Calculated properties

B3LYP-D4/C-PCM with no outer waters run on [TaF7]²⁻ dianion in the aqueous phase, capped trigonal prismatic, singlet finished: smallest bond length between Ta and F = 1.975 Å, largest tantalum–fluorine bond distance = 2.005 Å
B3LYP-D4/C-PCM with no outer waters run on uncharged aqueous species [TaF4(OH)(H2O)], oct., spin mult. 1 finished: smallest bond length between Ta and F = 1.922 Å, largest tantalum–fluorine bond distance = 1.929 Å, Ta–OOH distance = 1.840 Å, Ta–OH2 bond length = 2.228 Å